Simulation summary

r2SCAN predicts that orthorhombic La₃Ga₃Al₈ [Immm] has a Ga 4p orbital occupancy per atom of 2.0, a mean energy of the filled gallium 4p states measured from the Fermi level of -3.34 eV, an Al 3p orbital occupancy per atom of 2.0 and a mean energy of the filled aluminum 3p states measured from the Fermi level of -3.28 eV.
r2SCAN gives cubic SrAg₄Au [F-43m] an Ag 4d orbital occupancy per atom of 9.9, a mean energy of the filled silver 4d states measured from the Fermi level of -5.07 eV, an Au 5d orbital occupancy per atom of 9.9 and a mean energy of the filled gold 5d states measured from the Fermi level of -4.02 eV.
r2SCAN+rVV10 predicts that monoclinic C₁₃H₁₃ClN₂O₂ [P2₁] has a C 2p orbital occupancy per atom of 2.7, a C 2p-band center vs. VBM (occupied states) of -5.04 eV, a H 1s orbital occupancy per atom of 0.6, a H 1s-band center vs. VBM (occupied states) of -6.12 eV, an O 2p orbital occupancy per atom of 4.7 and an O 2p-band center vs. VBM (occupied states) of -2.83 eV.
r2SCAN gives orthorhombic Ca₂Pd₅Pt₅ [Pmmm] a Pd 4d orbital occupancy per atom of 9.3, a mean energy of the filled palladium 4d states measured from the Fermi level of -2.73 eV, a Pt 5d orbital occupancy per atom of 9.0 and a mean energy of the filled platinum 5d states measured from the Fermi level of -3.16 eV.
r2SCAN gives Pd12Au6Sb [R-3] a Sb 5p orbital occupancy per atom of 3.0 and a mean energy of the filled antimony 5p states measured from the Fermi level of -4.79 eV.
r2SCAN gives AgIn2GaSn [P4/nmm] a Sn 5p orbital occupancy per atom of 2.3 and a mean energy of the filled tin 5p states measured from the Fermi level of -3.36 eV.
r2SCAN predicts that cubic perovskite strontium metasilicate has a Si 3p orbital occupancy per atom of 0.9, a Si 3p-band center vs. VBM (occupied states) of -6.07 eV, an O 2p orbital occupancy per atom of 5.2 and an O 2p-band center vs. VBM (occupied states) of -2.91 eV.
r2SCAN+U gives cubic Mn₂Cm₂O₇ [Fd-3m] a Mn 3d orbital occupancy per atom of 4.8, a mean energy of the filled manganese 3d states measured from the Fermi level of -4.86 eV, a number of electrons in occupied 6d states per curium atom of 1.1, a centre of gravity of the filled curium 6d states with respect to the Fermi energy of -4.35 eV, a number of electrons in occupied 5f states per curium atom of 7.1 and a centre of gravity of the filled curium 5f states with respect to the Fermi energy of -1.71 eV.
r2SCAN gives orthorhombic LaCoSb [Cmcm] a La 5d orbital occupancy per atom of 2.3, a mean energy of the filled lanthanum 5d states measured from the Fermi level of -2.18 eV, a La 4f orbital occupancy per atom of 0.2, a mean energy of the filled lanthanum 4f states measured from the Fermi level of -1.69 eV, a Co 3d orbital occupancy per atom of 7.8 and a mean energy of the filled cobalt 3d states measured from the Fermi level of -2.04 eV.
r2SCAN+rVV10 predicts that orthorhombic Ba₂ZnHfS₅ [Cmc2₁] has a Ba 5p orbital occupancy per atom of 6.0, a Ba 5p-band center vs. VBM (occupied states) of -11.86 eV, a Zn 3d orbital occupancy per atom of 10, a Zn 3d-band center vs. VBM (occupied states) of -6.00 eV, a Hf 5d orbital occupancy per atom of 2.6 and a S 3p orbital occupancy per atom of 5.1.
r2SCAN+rVV10 gives triclinic C₁₆H₁₀AgClN₄O₆ [P-1] an Ag 4d orbital occupancy per atom of 9.9, an Ag 4d-band center vs. VBM (occupied states) of -1.27 eV, a C 2p orbital occupancy per atom of 2.6, a C 2p-band center vs. VBM (occupied states) of -4.84 eV, an O 2p orbital occupancy per atom of 4.6 and an O 2p-band center vs. VBM (occupied states) of -3.85 eV.
r2SCAN gives monoclinic IrAsP [P2₁/c] a P 3p orbital occupancy per atom of 3.4 and a P 3p-band center vs. VBM (occupied states) of -4.26 eV.
r2SCAN+U predicts that triclinic LuV₂O₆ [P-1] has an O 2p orbital occupancy per atom of 4.8 and an O 2p-band center vs. VBM (occupied states) of -3.97 eV.
r2SCAN+rVV10 predicts that monoclinic C₆H₈CdCl₂N₂ [P2₁/m] has a N 2p orbital occupancy per atom of 4.1, a N 2p-band center vs. VBM (occupied states) of -6.20 eV, a H 1s orbital occupancy per atom of 0.6, a H 1s-band center vs. VBM (occupied states) of -6.50 eV, a Cd 4d orbital occupancy per atom of 10 and a Cd 4d-band center vs. VBM (occupied states) of -7.46 eV.
r2SCAN predicts that tetragonal BaLaMgRuO₆ [I-4] has a Ru 4d orbital occupancy per atom of 5.6, a Ru 4d-band center vs. VBM (occupied states) of -4.22 eV, an O 2p orbital occupancy per atom of 5.0 and an O 2p-band center vs. VBM (occupied states) of -2.72 eV.
r2SCAN predicts that tetragonal Cs₂KPdF₆ [I4/mmm] has a F 2p orbital occupancy per atom of 5.7 and a F 2p-band center vs. VBM (occupied states) of -3.59 eV.